DFT results

r2SCAN meta-GGA gives Y6Se2S3 (space group R-3m) an atomic volume of 24 Å³ per atom.
r2SCAN meta-GGA predicts that ZnPdY (space group Pnma) (remark: metallic, and in good metals electrons carry most of the heat) has a Wiedemann–Franz electronic thermal conductivity at 300 K of 27 W/m-K, a ratio of bulk to shear moduli (K/G) of 4.02, a compressional wave velocity of 4.17 km s⁻¹, a shear wave velocity of 1.80 km s⁻¹, a mean sound speed of 2.04 km s⁻¹, a Debye characteristic temperature of 226 K and a minimal lattice thermal conductivity (k_min) of 0.60 W/m-K.
r2SCAN meta-GGA gives K5AtO6 (space group C2/m) an energy separation between the two highest valence bands of 0.00 eV.
r2SCAN meta-GGA gives Sn8PtY4 (space group Pmm2) a partial DOS of Y 4d states at E_F per eV and Y atom of 0.45, a partial DOS of Pt 5d states at E_F per eV and Pt atom of 0.21, a partial DOS of Sn 5s states at E_F per eV and Sn atom of 0.036 and a partial DOS of Sn 5p states at E_F per eV and Sn atom of 0.26.
r2SCAN meta-GGA gives Pd2La3Si2N3 (space group I4/mmm) a single-crystal elastic constant C11 of 179 GPa, a single-crystal elastic constant C12 of 101 GPa, a single-crystal elastic constant C13 of 104 GPa, a single-crystal elastic constant C33 of 303 GPa, a single-crystal elastic constant C44 of 70.6 GPa and a single-crystal elastic constant C66 of 66.6 GPa.
r2SCAN meta-GGA predicts that elpasolite ScKRb2F6 (space group Fm-3m) has a ratio of bulk to shear moduli (K/G) of 2.41, a compressional wave velocity of 4.28 km s⁻¹, a shear wave velocity of 2.21 km s⁻¹, a mean sound speed of 2.48 km s⁻¹, a Debye characteristic temperature of 279 K and a minimal lattice thermal conductivity (k_min) of 0.70 W/m-K.
r2SCAN+rVV10 gives Au4Ba3Sb4 (space group Immm) an average QTAIM charge of Ba of 1.36 e, an average QTAIM charge of Au of -0.80 e and an average QTAIM charge of Sb of -0.22 e.
r2SCAN+rVV10 predicts that SnSr2SbAs (space group P21/m) has a ratio of bulk to shear moduli (K/G) of 2.36, a compressional wave velocity of 3.36 km s⁻¹, a shear wave velocity of 1.75 km s⁻¹, a mean sound speed of 1.96 km s⁻¹, a Debye characteristic temperature of 180 K and a minimal lattice thermal conductivity (k_min) of 0.36 W/m-K.
r2SCAN meta-GGA gives PbAl(OH)2F3 (space group P-1) a r2SCAN-calculated gap in the absence of spin-orbit effects of 5.09 eV.
r2SCAN+rVV10 gives the 119Sn nuclear gamma resonance (NGR) spectrum of SnMnAgTe3 (space group P21/m) a Sn isomer shift relative to CaSnO3 or SnO2 of 3.39 mm/s, a Sn Mössbauer ΔE_Q of -0.39 mm/s, an electric field gradient (EFG) V_zz at tin nuclei of 4.68 ×10²¹ V/m² and an EFG asymmetry parameter η at the Sn site of 0.22.
r2SCAN meta-GGA predicts that Co3VTi4 (space group Pmmm) has a real part of the dielectric constant at a wavelength of 633 nm of 11 and an imaginary part of the dielectric function at 633 nm of 23.
r2SCAN meta-GGA predicts that PtPd2Sr4 (space group R-3m) has a magnetization M of 0.0 μ_B/atom.
r2SCAN+rVV10 shifted to the HSE06 gap gives PrPoCl (space group P4/nmm) an ordinary refractive index at 589 nm of 3.82 and a refractive index n_c at 589 nm of 3.23.
r2SCAN meta-GGA gives PrBiO2Cl2 (space group P4mm) a d_NN(Bi–O) of 2.30 Å, a d_NN(Pr–O) of 2.40 Å and a d_NN(Pr–Cl) of 3.05 Å.
HSE06 hybrid DFT gives Ru2Bi2O7 pyrochlore an average electron effective mass of 0.98 mₑ.
r2SCAN+U predicts that BaHgNiF6 (space group P-31c) has an E_hull of 55 meV/atom, a theoretical density of 5.51 g/cm³ and a ΔH_f (incl. SOC) of -2.665 eV per atom.
r2SCAN meta-GGA predicts that Zn3As2O8 (space group P21/c) has an average QTAIM charge of Zn of 1.42 e, an average QTAIM charge of As of 2.84 e and an average QTAIM charge of O of -1.24 e.
r2SCAN+rVV10 predicts that C13H8CuF3N2Se (space group C2/m) has an atomic volume of 11 Å³ per atom.
r2SCAN+rVV10 gives C14H10AgN5O3S2 (space group P2/c) an energy separation between the two highest valence bands of 0.00 eV.
r2SCAN meta-GGA gives ThTcAsN (space group P4/nmm) a product of resistivity and electron mean free path along the least favourable axis of 943 ×10⁻¹⁶ Ω m² and a current spin polarisation P of -6 %.
r2SCAN+rVV10 predicts that TiRbFrSe3 (space group C2/m) has an average Bader volume per Fr atom of 44.9 Å³, an average Bader volume per Rb atom of 29.7 Å³, an average Bader volume per Ti atom of 11.2 Å³ and an average Bader volume per Se atom of 44.3 Å³.
r2SCAN meta-GGA predicts that InPd2Hf2 (space group P4/mbm) has an average QTAIM charge of Hf of 1.68 e, an average QTAIM charge of Pd of -1.55 e and an average QTAIM charge of In of -0.26 e.
r2SCAN meta-GGA gives Y2Ni2Zn (space group Immm) a single-crystal elastic constant C11 of 149 GPa, a single-crystal elastic constant C12 of 73.2 GPa, a single-crystal elastic constant C13 of 74.0 GPa, a single-crystal elastic constant C22 of 136 GPa, a single-crystal elastic constant C23 of 60.4 GPa and a single-crystal elastic constant C33 of 143 GPa.
r2SCAN+U gives AlFe3Na4O8 (space group P1) an electric field gradient (EFG) V_zz at aluminum nuclei of 0.188 ×10²¹ V/m², an EFG asymmetry parameter η at the Al site of 0.55, an absolute value of eQV_zz/h at the aluminum nucleus of 0.667 MHz and a highest ν_NQR(Al) of 0.190 MHz.
r2SCAN meta-GGA predicts that PdGeBi (space group C2/m) has an interband contribution to ε_2 at 3 eV of 13 and an interband contribution to ε_2 at 5 eV of 7.4.
r2SCAN meta-GGA predicts that Ru4Ti3Hf (space group Pmmm) has an average QTAIM charge of Hf of 1.54 e, an average QTAIM charge of Ti of 1.45 e and an average QTAIM charge of Ru of -1.48 e.
r2SCAN meta-GGA predicts that IrRhLaSb2 (space group P4/nmm) has an E_f of -0.9 eV per atom.
r2SCAN+rVV10 predicts that C4H10ClN (space group Pnma) has an E_f of -0.3 eV per atom.
r2SCAN meta-GGA gives AuPd7 (space group Fm-3m) an interband contribution to ε_2 at 3 eV of 9.3 and an interband contribution to ε_2 at 5 eV of 4.9.
r2SCAN meta-GGA gives Rh3Mg4 (space group I4/mmm) a bulk modulus of 92 GPa.
r2SCAN+rVV10 predicts that Ca4SbNTe (space group Cmcm) has an energy separation between the two highest valence bands of 0.00 eV.
r2SCAN+U shifted to the HSE06 gap predicts that KNi3(PO4)(P2O7) (space group P21/c) has a refractive index in the long-wavelength limit of 1.71, an ion-clamped dielectric constant of 2.92, an index of refraction at 589 nm of 1.73, a Δn (long-wavelength limit) of 0.029, a Δn(589 nm) of 0.031 and an Abbe number V_d of 60.